First-principles data

transition-state theory on CCSD(T)//PBE0-D3(BJ) gives the gas-phase reaction Mg(EtCp)2 + NH3 → Mg(EtCp)(NH2) + EtCpH (remark: not checked against measurements; the saddle lies below the separated products; the barrier from the reactants' complex may be much higher) a log10 of the effective first-order rate constant in s⁻¹ for 100 Pa of coreactant at 200 °C of -5.4, a log10 of the effective first-order rate constant in s⁻¹ for 100 Pa of coreactant at 300 °C of -3.9 and a log10 of the effective first-order rate constant in s⁻¹ for 100 Pa of coreactant at 400 °C of -2.9.

transition-state theory on r²SCAN-D4//PBE0-D3(BJ) predicts that the gas-phase reaction W(NEt2)6 + H2O → W(NEt2)5(OH) + HNEt2 (remark: not checked against measurements; the barrier from the reactants' complex may be much higher) has a log10 of the effective first-order rate constant in s⁻¹ for 100 Pa of coreactant at 200 °C of -22.5, a log10 of the effective first-order rate constant in s⁻¹ for 100 Pa of coreactant at 300 °C of -18.3 and a log10 of the effective first-order rate constant in s⁻¹ for 100 Pa of coreactant at 400 °C of -15.3.

transition-state theory on PBE0-D3(BJ) predicts that the gas-phase reaction Rh(C5Me5)(CO)2 + NH3 → Rh(NH2)(CO)2 + C5Me5H (remark: not checked against measurements; the saddle lies below the separated products; the barrier from the reactants' complex may be much higher) has a log10 of the effective first-order rate constant in s⁻¹ for 100 Pa of coreactant at 200 °C of -13.3, a log10 of the effective first-order rate constant in s⁻¹ for 100 Pa of coreactant at 300 °C of -10.6 and a log10 of the effective first-order rate constant in s⁻¹ for 100 Pa of coreactant at 400 °C of -8.7.

transition-state theory on CCSD(T)//PBE0-D3(BJ) predicts that the gas-phase reaction La(OiPr)3 + H2O → La(OH)(OiPr)2 + iPrOH (remark: not checked against measurements; the saddle lies below the separated products; the reactants first form a complex; the barrier from the reactants' complex may be much higher; at the collision or kT/h limit) has a log10 of the effective first-order rate constant in s⁻¹ for 100 Pa of coreactant at 400 °C of 6.9.

transition-state theory on CCSD(T)//PBE0-D3(BJ) gives the gas-phase reaction IrBr3 + NH3 → IrBr2(NH2) + HBr (remark: not checked against measurements; a ground state's spin is unsure; the program warned about an electronic state; the products need a change of spin; the barrier from the reactants' complex may be much higher) a log10 of the effective first-order rate constant in s⁻¹ for 100 Pa of coreactant at 200 °C of 2.8, a log10 of the effective first-order rate constant in s⁻¹ for 100 Pa of coreactant at 300 °C of 2.8 and a log10 of the effective first-order rate constant in s⁻¹ for 100 Pa of coreactant at 400 °C of 2.9.

transition-state theory on CCSD(T)//PBE0-D3(BJ) predicts that the gas-phase reaction Ga(NEtMe)3 + H2O → Ga(NEtMe)2(OH) + HNEtMe (remark: not checked against measurements; the reactants first form a complex; the barrier from the reactants' complex may be much higher) has a log10 of the effective first-order rate constant in s⁻¹ for 100 Pa of coreactant at 200 °C of 4.0, a log10 of the effective first-order rate constant in s⁻¹ for 100 Pa of coreactant at 300 °C of 3.6 and a log10 of the effective first-order rate constant in s⁻¹ for 100 Pa of coreactant at 400 °C of 3.4.

transition-state theory on r²SCAN-D4//PBE0-D3(BJ) gives the gas-phase reaction Ga(iPr)3 + NH3 → Ga(iPr)2(NH2) + C3H8 (remark: not checked against measurements; the barrier from the reactants' complex may be much higher) a log10 of the effective first-order rate constant in s⁻¹ for 100 Pa of coreactant at 200 °C of -2.6, a log10 of the effective first-order rate constant in s⁻¹ for 100 Pa of coreactant at 300 °C of -1.7 and a log10 of the effective first-order rate constant in s⁻¹ for 100 Pa of coreactant at 400 °C of -1.1.

transition-state theory on r²SCAN-D4//PBE0-D3(BJ) gives the gas-phase reaction Ni(dmap)2 + HF → NiF(dmap) + Hdmap (dmap: 1-dimethylamino-2-propoxo) (remark: not checked against measurements; the saddle lies below the separated products; a ground state's spin is unsure; the reactants first form a complex; the products need a change of spin; the barrier from the reactants' complex may be much higher) a log10 of the effective first-order rate constant in s⁻¹ for 100 Pa of coreactant at 200 °C of 5.3, a log10 of the effective first-order rate constant in s⁻¹ for 100 Pa of coreactant at 300 °C of 5.2 and a log10 of the effective first-order rate constant in s⁻¹ for 100 Pa of coreactant at 400 °C of 4.8.

transition-state theory on CCSD(T)//PBE0-D3(BJ) gives the gas-phase reaction ZrCp2Cl2 + H2O → ZrCpCl2(OH) + CpH (remark: not checked against measurements; the barrier from the reactants' complex may be much higher) a log10 of the effective first-order rate constant in s⁻¹ for 100 Pa of coreactant at 200 °C of -8.9, a log10 of the effective first-order rate constant in s⁻¹ for 100 Pa of coreactant at 300 °C of -6.9 and a log10 of the effective first-order rate constant in s⁻¹ for 100 Pa of coreactant at 400 °C of -5.4.

transition-state theory on r²SCAN-D4//PBE0-D3(BJ) predicts that the gas-phase reaction SiMe(NMe2)3 + NH3 → SiMe(NH2)(NMe2)2 + HNMe2 (remark: not checked against measurements; the barrier from the reactants' complex may be much higher) has a log10 of the effective first-order rate constant in s⁻¹ for 100 Pa of coreactant at 200 °C of -14.1, a log10 of the effective first-order rate constant in s⁻¹ for 100 Pa of coreactant at 300 °C of -11.3 and a log10 of the effective first-order rate constant in s⁻¹ for 100 Pa of coreactant at 400 °C of -9.3.

transition-state theory on ωB97M(2)//PBE0-D3(BJ) predicts that the gas-phase reaction TeEt2 + H2O → TeEt(OH) + C2H6 (remark: not checked against measurements; the barrier from the reactants' complex may be much higher) has a log10 of the effective first-order rate constant in s⁻¹ for 100 Pa of coreactant at 200 °C of -27.2, a log10 of the effective first-order rate constant in s⁻¹ for 100 Pa of coreactant at 300 °C of -22.0 and a log10 of the effective first-order rate constant in s⁻¹ for 100 Pa of coreactant at 400 °C of -18.2.

transition-state theory on PBE0-D3(BJ) gives the gas-phase reaction Ru(EtCp)Et(CO)2 + NH3 → Ru(EtCp)(NH2)(CO)2 + C2H6 (remark: not checked against measurements; the barrier from the reactants' complex may be much higher) a log10 of the effective first-order rate constant in s⁻¹ for 100 Pa of coreactant at 200 °C of -22.0, a log10 of the effective first-order rate constant in s⁻¹ for 100 Pa of coreactant at 300 °C of -17.7 and a log10 of the effective first-order rate constant in s⁻¹ for 100 Pa of coreactant at 400 °C of -14.6.

transition-state theory on r²SCAN-D4//PBE0-D3(BJ) gives the gas-phase reaction InH3 + H2S → InH2(SH) + H2 (remark: not checked against measurements; the barrier from the reactants' complex may be much higher) a log10 of the effective first-order rate constant in s⁻¹ for 100 Pa of coreactant at 200 °C of 2.6, a log10 of the effective first-order rate constant in s⁻¹ for 100 Pa of coreactant at 300 °C of 2.8 and a log10 of the effective first-order rate constant in s⁻¹ for 100 Pa of coreactant at 400 °C of 3.0.

transition-state theory on ωB97M(2)//PBE0-D3(BJ) predicts that the gas-phase reaction Zn(OiPr)2 + NH3 → Zn(NH2)(OiPr) + iPrOH (remark: not checked against measurements; the saddle lies below the separated products; the reactants first form a complex; the barrier from the reactants' complex may be much higher) has a log10 of the effective first-order rate constant in s⁻¹ for 100 Pa of coreactant at 200 °C of 1.8, a log10 of the effective first-order rate constant in s⁻¹ for 100 Pa of coreactant at 300 °C of 1.8 and a log10 of the effective first-order rate constant in s⁻¹ for 100 Pa of coreactant at 400 °C of 1.9.

transition-state theory on CCSD(T)//PBE0-D3(BJ) predicts that the gas-phase reaction Sn(Me-amd)2 + H2O → Sn(OH)(Me-amd) + HMe-amd (Me-amd: N,N'-dimethylacetamidinato) (remark: not checked against measurements; the saddle lies below the separated products; the reactants first form a complex; the barrier from the reactants' complex may be much higher) has a log10 of the effective first-order rate constant in s⁻¹ for 100 Pa of coreactant at 200 °C of 3.0, a log10 of the effective first-order rate constant in s⁻¹ for 100 Pa of coreactant at 300 °C of 2.7 and a log10 of the effective first-order rate constant in s⁻¹ for 100 Pa of coreactant at 400 °C of 2.6.

transition-state theory on CCSD(T)//PBE0-D3(BJ) predicts that the gas-phase reaction Ir(EtCp)(C2H4)2 + NH3 → Ir(NH2)(C2H4)2 + EtCpH (remark: not checked against measurements; the saddle lies below the separated products; the barrier from the reactants' complex may be much higher) has a log10 of the effective first-order rate constant in s⁻¹ for 100 Pa of coreactant at 200 °C of -16.7, a log10 of the effective first-order rate constant in s⁻¹ for 100 Pa of coreactant at 300 °C of -13.5 and a log10 of the effective first-order rate constant in s⁻¹ for 100 Pa of coreactant at 400 °C of -11.2.

transition-state theory on ωB97M(2)//PBE0-D3(BJ) predicts that the gas-phase reaction TaBr5 + H2 → TaHBr4 + HBr (remark: not checked against measurements) has a log10 of the effective first-order rate constant in s⁻¹ for 100 Pa of coreactant at 200 °C of -8.4, a log10 of the effective first-order rate constant in s⁻¹ for 100 Pa of coreactant at 300 °C of -6.3 and a log10 of the effective first-order rate constant in s⁻¹ for 100 Pa of coreactant at 400 °C of -4.8.

transition-state theory on CCSD(T)//ωB97M-V gives the gas-phase reaction NbI5 + NH3 → NbI4(NH2) + HI (remark: not checked against measurements; the barrier from the reactants' complex may be much higher) a log10 of the effective first-order rate constant in s⁻¹ for 100 Pa of coreactant at 200 °C of -2.2, a log10 of the effective first-order rate constant in s⁻¹ for 100 Pa of coreactant at 300 °C of -1.4 and a log10 of the effective first-order rate constant in s⁻¹ for 100 Pa of coreactant at 400 °C of -0.8.

transition-state theory on r²SCAN-D4//PBE0-D3(BJ) gives the gas-phase reaction Si(OMe)4 + NH3 → Si(NH2)(OMe)3 + MeOH (remark: not checked against measurements; the barrier from the reactants' complex may be much higher) a log10 of the effective first-order rate constant in s⁻¹ for 100 Pa of coreactant at 200 °C of -10.2, a log10 of the effective first-order rate constant in s⁻¹ for 100 Pa of coreactant at 300 °C of -7.9 and a log10 of the effective first-order rate constant in s⁻¹ for 100 Pa of coreactant at 400 °C of -6.4.

transition-state theory on r²SCAN-D4//PBE0-D3(BJ) predicts that the gas-phase reaction Sn(OtBu)4 + NH3 → Sn(NH2)(OtBu)3 + tBuOH (remark: not checked against measurements; the saddle lies below the separated products; the barrier from the reactants' complex may be much higher) has a log10 of the effective first-order rate constant in s⁻¹ for 100 Pa of coreactant at 200 °C of -0.6, a log10 of the effective first-order rate constant in s⁻¹ for 100 Pa of coreactant at 300 °C of -0.1 and a log10 of the effective first-order rate constant in s⁻¹ for 100 Pa of coreactant at 400 °C of 0.3.

transition-state theory on ωB97M(2)//PBE0-D3(BJ) predicts that the gas-phase reaction Zn(OtBu)2 + NH3 → Zn(NH2)(OtBu) + tBuOH (remark: not checked against measurements; the saddle lies below the separated products; the reactants first form a complex; the barrier from the reactants' complex may be much higher) has a log10 of the effective first-order rate constant in s⁻¹ for 100 Pa of coreactant at 200 °C of 1.7, a log10 of the effective first-order rate constant in s⁻¹ for 100 Pa of coreactant at 300 °C of 1.8 and a log10 of the effective first-order rate constant in s⁻¹ for 100 Pa of coreactant at 400 °C of 1.8.

transition-state theory on r²SCAN-D4//PBE0-D3(BJ) gives the gas-phase reaction Ni(dmamp)2 + NH3 → Ni(NH2)(dmamp) + Hdmamp (dmamp: 1-dimethylamino-2-methyl-2-propoxo) (remark: not checked against measurements; the saddle lies below the separated products; a ground state's spin is unsure; the program warned about an electronic state; the products need a change of spin; the barrier from the reactants' complex may be much higher) a log10 of the effective first-order rate constant in s⁻¹ for 100 Pa of coreactant at 200 °C of -6.4, a log10 of the effective first-order rate constant in s⁻¹ for 100 Pa of coreactant at 300 °C of -4.8 and a log10 of the effective first-order rate constant in s⁻¹ for 100 Pa of coreactant at 400 °C of -3.7.

transition-state theory on PBE0-D3(BJ) predicts that the gas-phase reaction HfH4 + NH3 → HfH3(NH2) + H2 (remark: not checked against measurements; the reactants first form a complex; the barrier from the reactants' complex may be much higher; at the collision or kT/h limit) has a log10 of the effective first-order rate constant in s⁻¹ for 100 Pa of coreactant at 200 °C of 7.0.

transition-state theory on ωB97M-V//PBE0-D3(BJ) gives the gas-phase reaction SnCl4 + HF → SnFCl3 + HCl (remark: not checked against measurements; the barrier from the reactants' complex may be much higher) a log10 of the effective first-order rate constant in s⁻¹ for 100 Pa of coreactant at 200 °C of -3.3, a log10 of the effective first-order rate constant in s⁻¹ for 100 Pa of coreactant at 300 °C of -2.1 and a log10 of the effective first-order rate constant in s⁻¹ for 100 Pa of coreactant at 400 °C of -1.3.